Simulation summary

crystal	symmetry	theory	volume [A^3/atom]
Ta2Ge3	I4/mmm	r2SCAN	16.3